{"compound": "aqueous-phase [AlBr(H₂O)₅]2+", "system": "octahedral, spin multiplicity 1", "method": "ωB97M-V/SMD//B3LYP-D4 with no outer waters", "aluminum–bromine Wiberg bond order (WBO)": 0.73, "WBI_min(Al–OH2)": 0.35, "maximum Al–OH₂ Wiberg bond index": 0.37}